{"compound": "trigonal MoTaN2", "space_group": "#143", "system": "Sn substituting for Mo (Sn_Mo) (site 2 of 3), 1/9 substitution", "method": "r2SCAN", "lattice constant a [Å]": 5.191, "lattice constant c [Å]": 5.817, "mean distance from the doped site to its 6 nearest neighbours [Å]": 2.253, "change in volume per atom [%]": 1.827}